Simulation summary

Tersoff (force field) predicts that Ge$_{5}$Si$_{3}$ in Cm, #8 has a lowest optical-branch frequency at the BZ center (negative for an imaginary mode) of 120.2 cm⁻¹.
GGA-PBEsol gives BaCaZnTe$_{3}$ in Cmcm, #63 (+4.5% shear strain between [001] and [100]) a lowest optical-branch frequency at the BZ center (negative for an imaginary mode) of 25.65 cm⁻¹, an average electronic part of the relative permittivity of 7.676 and an orientationally averaged refractive index in the long-wavelength limit of 2.771.
vdW-DF3-opt1 predicts that Ti$_{5}$WIn$_{2}$ in I4/mmm, #139 has a formation energy from the elements of -0.17 eV per atom.
PET-OMat-S (machine-learned potential) gives MgGeTe$_{2}$ in R$\bar{3}$m, #166 a volume per atom of 27.1 A^3/atom.